First-principles data

crystal & space group & case & method & remark & result \\
\hline
Ru at the Σ7 (321)[-111] symmetric tilt grain boundary in fcc Cu & - & most stable site, one solute atom per 0.96 nm² & r2SCAN meta-GGA & - & distance from the Ru solute to the nearest Cu atom 2.50 Å; atoms-in-molecules (AIM) charge of the Ru solute atom -0.13 e; Hirshfeld magnetic moment of the Ru solute 0.77 μB; atomic volume of the Ru solute (Voronoi) 13.5 Å³ \\
phenol adsorbed on bare monoclinic ZrO2(-111) & - & adsorbed as the whole molecule, 0.75 per square nanometre & HSE06-D3//r²SCAN+rVV10 & at best metastable, as a reacted form is lower in r2SCAN+rVV10 & E_ads (negative for stable adsorption) -1.72 eV \\
α-PbO₂-type TiO₂ co-doped with 1 W on Ti sites and 2 N on O sites in 16 formula units & - & most stable configuration found, fully relaxed cell & r²SCAN+rVV10 & this method missed its lab check; these methods wrongly put other TiO2 phases below rutile; the α-PbO2-type cell's phonons weren't tested & E − E_rutile -20.5 meV per formula unit \\
zinc oxide (ZnO) & - & point defect Naᵢ, q = +1, defect density 1×10²⁰ cm⁻³, without phonon-carrier scattering, orientational average & r²SCAN + T-matrix and Boltzmann transport & this method missed its lab check on dopants that give free carriers; the defect's scattering is probably a little low & phonon thermal conductivity at 200 K 50.3 W/m-K; phonon thermal conductivity at 400 K 25.1 W/m-K; phonon thermal conductivity at 600 K 16.4 W/m-K \\
reaction Ir(hfac)(CO)2(g) + 15/4 O2(g) → Ir(s) + 5/2 CF2O(g) + 9/2 CO2(g) + HF(g) & - & hfac: hexafluoroacetylacetonate & ωB97M-V with measured sublimation enthalpies & this method missed its lab check & ΔrH(298 K) -17.10 eV \\
ZnF₂ (110) surface & - & ligand transfer F* + GeCl4 → Cl* + GeFCl3, which hands Cl to a top Zn atom (originally bonded to 5 F), simulation cell with a 1.65 nm² cross-section parallel to the surface & RPBE//r²SCAN+rVV10 & r2SCAN+rVV10 missed its lab check on barriers & barrier height measured from the adsorbed state 0.57 eV; transition state energy with respect to the separated reactants 0.92 eV; reverse barrier from the adsorbed products 0.16 eV \\
bare β-Ga2O3(010) & - & Si atom (in C4H12N2Si; bonded to 2 N, and to 2 O of the surface) of reacted SiH(NMe2)3 (split into C4H12N2Si (on Ga and O), H (on Ga) and C2H6N (on Ga)), coverage 0.73 per nm² & PBEsol ΔSCF on r²SCAN+rVV10 geometries & not checked against measurements; the surface is metastable, as it has a lower form; other products may be lower & Si 2p3/2 CLS vs. Si bonded to H and 3 N in gas-phase SiH(NMe2)3 1.85 eV \\
beryllium and germanium co-doped zinc blende GaN, 4.17 at.% Be and 4.17 at.% Ge on the cation sublattice & - & stress-free, Ga₄₄Be₂Ge₂N₄₈ SQS supercell, one configuration & DFT-LDA & not checked against measurements & unit-cell dimension a 4.435 Å \\
β-Si3N4(0001) with 6.0 NH2 and 6.0 NH per nm² & - & reaction N-SiH2(NHtBu)* + N → N-SiH(NHtBu)* + NH (hydrogen abstraction by a radical; following N-H* + SiH2(NHtBu)2 → N-SiH2(NHtBu)* + tBuNH2; the grafted Si is bonded to one NH of the surface), 1.50 nm² cell & r²SCAN+rVV10 & - & slab HOMO energy vs. vacuum before reaction -4.35 eV; lowest unoccupied orbital energy of the unreacted slab on the vacuum scale -0.59 eV; change in outward electric dipole moment per cell on forming the activated complex from the unreacted surface -0.11 e Å \\
corundum (aluminum oxide) & - & nearest-neighbor Mg_Al–Cuᵢ pair, charge +1, spin 1/2, about C1 symmetry, nucleus: Cu with 6 O at 1.94 to 2.09 Å, 1 Mg at 2.20 Å and 1 Al at 2.26 Å, part of the defect and with the most spin & DD-PBE0 on HSE06 geometries & - & Voronoi atomic spin population ρ 0.740 electrons \\
indium phosphide (InP) & - & point defect Re_In, global-minimum configuration found for each charge state & r2SCAN meta-GGA & - & isotropic elastic dipole in charge state 0 (positive for lattice expansion) -6.2 eV \\
amorphous In-Zn mixed oxide with a molar In-to-Zn ratio of 1:3 & - & 81 O atoms, pristine, quenched model 6 & HSE06 on r²SCAN geometries & such values missed their lab check; a learned potential made the glass & mean abs(C_Q) of O-17 over all sites 2.64 MHz; mean absolute ¹⁷O quadrupolar coupling constant C_Q over the 10 sites coordinated by 3 metal atoms 3.84 MHz; mean absolute ¹⁷O quadrupolar coupling constant C_Q over the 71 sites coordinated by 4 metal atoms 2.47 MHz \\
iridium oxide (IrO₂) & P4₂/mnm & point defect Sc_Ir & r2SCAN meta-GGA & - & Sc Bader charge 2.13 e; local magnetic moment on Sc 0 μB; trace of the relaxation volume tensor 3.6 Å³; nearest Sc–O separation 2.03 Å \\
otherwise clean AlN(10-10) & - & reaction SiH3* → SiH2* + H* (decomposition of an adsorbed fragment; the group's H moves to a surface Al atom that is three or more bonds from its site, and its Si atom bonds to a surface N atom that is two bonds from its site) at two bonded surface atoms (Al-H and N-SiH3), 1.23 nm² cell & HSE06-D3(BJ)//r²SCAN+rVV10 & not checked against measurements & E_rxn 0.93 eV \\
adsorbed AlI₃ on CoAl(110) (mixed Al/Co termination, CH₂CHCH₂ precoverage 3.3 nm⁻²) & - & 0.91 nm² of surface per periodic cell & rev-vdW-DF2 & this method missed its lab check on clean surfaces; an adsorbate has partly split; it may split as it lands; a ligand has nearly left the adsorbed molecule & change in adsorbate binding energy from the clean surface (positive = weakened, negative = strengthened) 1.53 eV \\
non-crystalline In–Ga–Zn oxide with [In]:[Ga]:[Zn] = 1:1:2 & - & O atom (of those within 4 Å) whose 1s level changes most at an O vacancy holding two H (charge 0) & r²SCAN ΔSCF & not checked against measurements; a learned potential made the glass; some sites include a lasting rearrangement of the glass & avg. ΔBE(O 1s) (8 sites, vs. mean O BE of the defect-free film) -0.10 eV; lowest of 8 site-resolved oxygen 1s binding-energy shifts, with the oxygen mean in the defect-free film taken as zero -0.81 eV; Eb(O 1s, highest of 8 sites) − Eb(O 1s, defect-free film mean) 0.31 eV; O 1s XPS BE shift variability between sites (1 SD, n = 8) 0.45 eV \\
fluorinated (1̄11) surface of monoclinic HfO₂, carrying 18.3 F per nm², after 2.3 exchanges per nm², each of an O for 2 F & - & one impact of a neutral 25 eV Ar atom, along the normal, straight-in line passing 1.32 Å from F (z = +1.0 Å) and 0.56 Å from Hf (z = −0.5 Å), z from the top, slab at 0 K & r²SCAN molecular dynamics & not checked against measurements; the total energy wasn't well conserved; one trajectory, not a mean & reflected Ar kinetic energy 11.26 eV; E_f/Ei of the scattered Ar 45.0 % \\
cassiterite (tin dioxide) & - & point defect S_O, neutral, defect concentration 1 × 10²⁰ cm⁻³ & PBEsol (partly with r²SCAN force constants) + T-matrix and Boltzmann transport & the same calculation in r2SCAN missed its lab check & average phonon-defect scattering rate at 1.5 THz due to the mass difference only 0.016 ns⁻¹; average phonon-defect scattering rate at 2 THz due to the mass difference only 0.051 ns⁻¹; average phonon-defect scattering rate at 3 THz due to the mass difference only 0.57 ns⁻¹; average phonon-defect scattering rate at 4 THz due to the mass difference only 7.8 ns⁻¹; average phonon-defect scattering rate at 6 THz due to the mass difference only 18 ns⁻¹; average phonon-defect scattering rate at 8 THz due to the mass difference only 7.0 ns⁻¹ \\
the reaction Ni(tmeda)Cl2* + Zn* → Ni(tmeda)Cl* + ZnCl* on Ni(111) & - & tmeda: tetramethylethylenediamine & optB88-vdW//rev-vdW-DF2 & the same calculation in rev-vdW-DF2 missed its lab check; only an estimate, as no saddle converged & activation barrier with respect to the separately adsorbed reactants 0.27 eV \\
Sc in place of one Al atom in the top plane of the Al/Rh-terminated RhAl(110) surface & - & - & rev-vdW-DF2 & this method missed its lab check on pure metals & E_sub (Sc replacing Al, solid Sc and Al as references) -0.33 eV; seg. energy (ref. like site at depth 4.3 Å, negative favors this site) -0.42 eV \\
substitutional carbon defect (C_Si) near the SiO₂-on-SiC interface (4H polytype, (112̄0) plane) & - & 2.0 Å into the amorphous SiO2 from interface 2, at a site bonded to 1 C + 3 O, Fermi level at the VBM of 4H-SiC, against graphite and Si & r2SCAN meta-GGA & one site in one model; not checked against measurements & E_f (q = +1) 5.88 eV; E_f (q = 0) 6.67 eV \\
reaction Ru(chd)(CO)3* → Ru(cyclo[CH2CHCHCHCHCH])(CO)3* + H* on Al-terminated RuAl(100) precovered with 22.3 Ru per nm² & - & 1.61 nm² cell, chd: 1,3-cyclohexadiene & r²SCAN+rVV10//rev-vdW-DF2 & the same calculation in rev-vdW-DF2 missed its lab check on clean surfaces' barriers; may include the slab's own magnetism; the program warned about an electronic state; the layer rearranges into a higher form than its reference, and a lower one may exist; the search may have missed a lower arrangement of the layer; further bonds break past the saddle & transition-state energy relative to the gas-phase reactant -5.15 eV \\
nucleophilic cleavage by F⁻ of the Si–N bond in the SiF₃-NHSi(NH₂)₃ cluster model of Si3N4 in aqueous media & - & with 3 extra explicit water molecules and 1 M etchant, via an associative route & LC-ωPBE-D3(BJ)/SMD//B3LYP-D4 & this method missed its lab check; the change with temperature is unreliable; ωB97M-V's Si-N barriers are far below those from measured etch rates & log₁₀(k_TST/s⁻¹) per bond (80 °C, [etchant] = 1 M) 4.2 \\
F atom migration along the coincidence-matched Ir(111)/TiN(111) heterointerface with N-terminated TiN & - & 16:13 supercell match, relative rotation 13.9°, with the strain (0.8% and 0.8%) applied to TiN & r2SCAN meta-GGA & this method missed its lab check; an idealized interface & interstitial F Em ∥ [1̄01] 1.75 eV; interstitial F Em ∥ [12̄1] 1.75 eV \\
bare (110) surface of rutile TiO₂ & - & surface Ti atom (bonded to H and 5 O; 1.0 Å below the adsorbate-free surface's top heavy atom) beside the adsorbed product of the step H2 → H* + H* (H2 dissociates at a bond to H), adsorption density 0.87 nm⁻² & r²SCAN+rVV10 & the product may have lower forms & Ti–H bond length 1.71 Å; min. Ti-O bond distance 1.94 Å; maximum Ti–O bond length 2.22 Å \\
In₂O₃:Cl (Ia-3, [Cl] = 4.8×10²⁰ cm⁻³, 1.04% of O sites) & - & regularly spaced neutral dopants, constrained to the pristine r2SCAN cell, no SO coupling & LAK on r²SCAN geometries & the same calculation in HSE06 missed its lab check & BM shift (undoped host, RBA, same electron density n) 0.821 eV; optical mass for the same number of electrons added to the frozen bands of the undoped host 0.335 mₑ; unscreened plasmon energy of the undoped host at matched electron density in the rigid-band approximation (RBA) 1.40 eV \\
4H-silicon carbide & P6₃mc & nearest-neighbor Si_C–V_C pair, C(h) and C(k) sites, total magnetization 0 μ_B (q = 0) and 1 μ_B (q = -1) & HSE06 hybrid DFT & - & configuration-coordinate difference ΔQ between the q = 0 and q = -1 equilibrium geometries 1.58 amu^½ Å; ΔR_max between charge states 0 and -1 0.13 Å \\
substitutional Si at the Ti site in an amorphous Al₂O₃ stack between TiN(001) electrodes with 5.2 extra O/nm² & - & d = 1.0 Å from the electrode's outermost plane, interface 1, 5 N + 1 O coordination, 8.6×10¹³ cm^-2 & r2SCAN meta-GGA & one site in one model; the defect moves or rebonds away from this site & nearest-neighbour distance of the Si atom (Si–O) 1.550 Å; Bader charge of the Si atom 3.21 e \\
gas-phase protolysis RhCp(CO)2 + CH₃SH → Rh(CH₃S)(CO)₂ + CpH & - & - & transition-state theory with Eckart tunneling on ωB97M-V//ωB97X-D3(BJ) & this method missed its lab check on rates; part of the path wasn't followed, so the barrier may be higher & log10 of the high-pressure-limit rate constant (cm³ molecule⁻¹ s⁻¹) at 100 °C -26.3; log10 of the high-pressure-limit rate constant (cm³ molecule⁻¹ s⁻¹) at 200 °C -23.9; log10 of the high-pressure-limit rate constant (cm³ molecule⁻¹ s⁻¹) at 300 °C -22.3; log10 of the high-pressure-limit rate constant (cm³ molecule⁻¹ s⁻¹) at 400 °C -21.1 \\
reaction intermediate for the protolytic cleavage Ta(OH)₃Br₂ + H₂O → Ta(OH)₄Br + HBr (gas phase) & - & spin singlet, having only the reactant's H-O and the product's Ta-O among the reacting bonds & ωB97M-V//ωB97X-D3(BJ) & not checked against measurements & enthalpy relative to the separated reactants at 298 K -17.2 kJ mol⁻¹ \\
zinc telluride (ZnTe) & F4̄3m & interstitial Na at the core of the 30° Shockley partial dislocation with Zn core atoms, Burgers vector 1/6⟨112⟩, line along ⟨110⟩, glide plane (111), core structure: glide set, unreconstructed, one defect per 17.3 Å of line & dielectric-dependent r²SCAN hybrid on r²SCAN geometries & the same calculation in r2SCAN missed its lab check in Si; the core shifts or is rebuilt, so it depends on the defects' spacing; includes the potential of a charged line, which depends on the cell & segregation energy from the bulk (charge state +1) to the dislocation core (charge state -1), Fermi level at mid-gap, sign chosen so that positive means attraction 0.31 eV \\
an antiparallel bilayer of boron phosphide in Ab Ba stacking & - & sites lettered from the bottom, anions in capitals & HSE06 on r²SCAN+rVV10 geometries & not checked against measurements & valence band maximum relative to the vacuum above (at 0.88 of the way from M to K) -5.434 eV; layer-resolved VBM weight (layer 1, numbered bottom to top) 50 %; layer-resolved VBM weight (layer 2, numbered bottom to top) 50 %; conduction band minimum relative to the vacuum above (at 0.88 of the way from M to K) -4.116 eV; layer 1 character of the conduction-band minimum (bottom layer = 1) 50 %; layer 2 character of the conduction-band minimum (bottom layer = 1) 50 % \\